Computed values

Calculations on a (100)-oriented surface of NpOSe (P4/nmm) (7.6 Å slab) with SOGGA yield a total magnetic moment per atom of 1.0 μ_B/atom. With DFT (LDA), we obtain for ordered TaNbSe₁.₅S₁.₅ (Pm) (remark: doubtful: it includes the strain energy of another functional's geometry) a ΔH_mix relative to Nb₄Se₃S₃ (Pm) and Ta₄Se₃S₃ (Pm) of -1.821 meV atom⁻¹. Calculations on a chlorine dopant on a nitrogen site (site 1 of 2) in AuTi₄N₃ (P6₃/mmc) (Cl doping level: 16.7%) with mBEEF yield a near-Fermi-level density of states (DOS, window half-width ≈ 0.4 eV) of 0.562 states/eV per atom. With DD-r2SCANH+SOC, we obtain for a molybdenum dopant on a chromium site (site 1 of 2) in Cr₂Ag₂O₇ (P1̄) (1/8 substitution) (remark: doubtful: the cells may differ in a second way, such as a distortion that only some of them made, so their differences needn't come from the stated change) a calculated max. energy gap near E_F of 2.571 eV and a calculated HOMO-LUMO gap of 2.571 eV. Calculations on a (010)-oriented surface of ordered Cd₀.₅Hg₀.₅Se (Cm) (6.5 Å slab) with rev-vdW-DF2 yield an electron affinity (EA) of 4.4 eV. Calculations on a (010)-oriented surface of Bi₂AgO₃F (P2₁/m) (7.1 Å slab) with DFT-PBEsol yield an electron affinity (EA) of 2.9 eV. Calculations on RhPt₂CeB (P4/mmm) with v2-sregTM yield a total magnetic moment per atom of 0.2 μ_B/atom. Calculations on an arsenic dopant on a manganese site in Ga₄Mn (R3̄m) (1/6 substitution) with HISS yield a near-Fermi-level density of states (DOS, window half-width ≈ 0.4 eV) of 0.280 states/eV per atom, a spin polarization near the Fermi level of -0.44 %, a net μ_spin per cell of 3 Bohr magnetons and a max. atomic spin moment m_s of 3.334 Bohr magnetons. Calculations on a (001) film of CrIr2 (about 8 Å thick ({0001} on the underlying hexagonal axes), with Pd for the outermost Ir) with DFT-r2SCAN (remark: doubtful) yield a total magnetic moment per atom of 0.8 μ_B/atom. Calculations on H-phase AlTi₂C with HSEsol yield a near-Fermi-level density of states (DOS, window half-width ≈ 0.4 eV) of 0.261 states/eV per atom. Calculations on a (101)-oriented surface of AuRh₂Y₂ (P4/mbm) (10.1 Å slab) with DFT-HSE06 yield a calculated VBM–CBM gap of 0.0 eV. Calculations on a neutral rhodium vacancy (11-fold site) in Rh₆SrAs₄ (P6̄m2) (33-atom supercell) with DFT-r2SCAN yield an average outward displacement of the defect's nearest neighbors of -0.032 angstrom and a maximum host-atom displacement of 0.142 angstrom. Calculations on Al₆Pt₂WNb₃ (R3m) with BLYP (remark: doubtful: it includes the strain energy of another functional's geometry) yield a ΔH_f of -0.5 eV/atom. With DFT-HSE06, we obtain for Al₄In₂AsPSb₄ (Cm) a calculated VBM–CBM gap of 0.4 eV. Calculations on the (110) surface of Pt (I4/mmm) (21.3 Å film) with DFT-r2SCAN yield a near-Fermi-level density of states (DOS, window half-width ≈ 0.2 eV) of 1.148 states/eV per atom. With rVV10, we obtain for a free-standing 2D crystal of AlPSe₃ (R3) (number of layers: 2) a cleavage energy E_cl of 0.4 J m⁻². Calculations on Ru₂Ta (Fd3̄m) with PET-OMat-S (machine-learned potential) yield a volume of 16 Å3/atom. Calculations on a (112̄0)-oriented surface of Al₄GaAg₂ (R3̄m) (6.0 Å slab) with DFT-HSE06 (remark: doubtful: it includes the strain energy of another functional's geometry) yield a specific surface energy of 0.8 J m⁻². With PBEsol+DMFT, we obtain for a (110)-oriented surface of AlOsMoLi (F4̄3m) (4.3 Å slab) a calculated VBM–CBM gap of 0.0 eV. Calculations on a neutral niobium antisite on the molybdenum site (site 3 of 6) in Mo₁₄NbTi (Cmmm) (32-atom supercell, referenced to the pure elements) with r2SCAN-L (remark: doubtful: it includes the strain energy of another functional's geometry) yield a formation energy E_f of 0.1 eV. Calculations on InAsS₂Se₂ (C2) with PET-OMat-S+D3(BJ) (machine-learned potential) yield a volume of 26 Å3/atom. With optPBE-vdW, we obtain for Li substituting for V (site 1 of 3) in V5S8 (C2/m) (1 in 10) (remark: doubtful: it includes the strain energy of another functional's geometry) a substitutional energy of 0.0 eV. With HSEsol, we obtain for quadruple perovskite Mn₇BiO₁₂ (Cm) a max. atomic spin moment m_s of 3.624 Bohr magnetons. Calculations on a (100) film of CaMgGa2Al (about 11 Å thick, with Ge for the outermost Al) with DFT-PBEsol yield a calculated VBM–CBM gap of 0.0 eV. Calculations on In₃AgY₃Ge₂ (P31m) with DFT-PBEsol yield a near-Fermi-level density of states (DOS, window half-width ≈ 0.4 eV) of 0.455 states/eV per atom. Calculations on a zinc dopant on an aluminum site in AlCo₂Ir₂Ti₂Mg (P4̄m2) (1/4 substitution) with DFT-PBEsol yield a near-Fermi-level density of states (DOS, window half-width ≈ 0.4 eV) of 0.449 states/eV per atom, a spin polarization near the Fermi level of 32.60 %, a net μ_spin per cell of 2.897 Bohr magnetons and a max. atomic spin moment m_s of 0.469 Bohr magnetons. Calculations on neutral interstitial hydrogen in Cu₄AgGd (F4̄3m) (24-atom supercell) with DFT-HSE06 yield a near-Fermi-level density of states (DOS, window half-width ≈ 0.4 eV) of 0.340 states/eV per atom, a spin polarization near the Fermi level of -9.80 % and a net μ_spin per cell of 29.27 Bohr magnetons. With DFT-r2SCAN, we obtain for a (100)-oriented surface of CuAgF₃ (Pnma) (8.3 Å slab) (remark: doubtful) an ionization potential of 6.5 eV. With optB88-vdW, we obtain for Zn₃PdRh₂ (P4/mmm) a near-Fermi-level density of states (DOS, window half-width ≈ 0.4 eV) of 0.527 states/eV per atom. With DFT-PBEsol, we obtain for HgSb₂S₂Cl₂ (C2/m) a conduction-band effective mass of 0.21 mₑ. Calculations on InPtZr (F4̄3m) with DFT-PBEsol (remark: without LO-TO splitting) yield a highest phonon wavenumber at q = 0 (without LO–TO splitting) of 176 cm-1. With DFT-HSE06, we obtain for neutral interstitial lithium in MnCu₂SiSe₄ (I4̄2m) (32-atom supercell, referenced to the pure elements) (remark: doubtful: it includes the strain energy of another functional's geometry) a formation energy E_f of 0.4 eV.